Formula	Symmetry	Theory	Conduction-band effective mass [m0]
NaO₁₂Pb₄Ta₃	No. 229	LDA	0.26